Computed values

RPBE//rev-vdW-DF2 run on reaction cyclo[CH(SiCl)CHCHCHCH]* → cyclo[CH(Si)CHCHCHCH]* + Cl* on Mo/Si-terminated tetragonal MoSi2(110) (remark: the saddle is mainly another motion than the bond's breaking) finished: activation barrier from the adsorbed reactant = 0.49 eV
rev-vdW-DF2 run on F-transfer step from adsorbed RuOF4 to the Ru(0001) surface, RuOF4* → RuOF3* + F* (remark: this method missed its lab check) finished: activation barrier from the adsorbed reactant = 0.25 eV, energy of the transition state relative to the gas-phase reactant = -4.36 eV
optB88-vdW//rev-vdW-DF2 run on Rh(CO)2* → Rh(CO)* + CO* on Al/Rh-terminated RhAl(110) (remark: the same calculation in rev-vdW-DF2 missed its lab check) finished: activation barrier from the adsorbed reactant = 0.63 eV
r2SCAN+rVV10//rev-vdW-DF2 run on Al(C2H5)I* → AlI* + C2H5* on Al/Sc-terminated Al3Sc(111) (remark: the same calculation in rev-vdW-DF2 missed its lab check) finished: activation barrier from the adsorbed reactant = 1.10 eV
optB88-vdW//rev-vdW-DF2 run on the reaction CH2CC* → CH2* + C2* on Mo(111) (remark: the same calculation in rev-vdW-DF2 missed its lab check) finished: activation barrier from the adsorbed reactant = 0.91 eV
optB88-vdW//rev-vdW-DF2 run on the reaction Ir(PF3)2* → Ir(PF3)* + PF3* on Al/Ir-terminated IrAl(110) (remark: the same calculation in rev-vdW-DF2 missed its lab check; an earlier saddle may be higher) finished: activation barrier from the adsorbed reactant = 1.24 eV
optB88-vdW//rev-vdW-DF2 run on reaction Mo(N(CH3)2)3N* → Mo(N(CH3)2)2N* + N(CH3)2* on Mo/N-terminated β-Mo2N(001) (remark: the same calculation in rev-vdW-DF2 missed its lab check) finished: activation barrier from the adsorbed reactant = 0.64 eV
optB88-vdW//rev-vdW-DF2 run on reaction CN* → C* + N* on Rh(111) precovered with 5.0 CH3C per nm², lateral cell area: 1.01 nm² (remark: the same calculation in rev-vdW-DF2 missed its lab check on clean surfaces' barriers; the barrier may be too low, as DFT didn't follow the whole path) finished: activation barrier from the adsorbed reactant = 2.11 eV, reverse activation barrier from the separately adsorbed products = 1.93 eV, energy of the transition state less that on the clean surface, both relative to the gas = 0.37 eV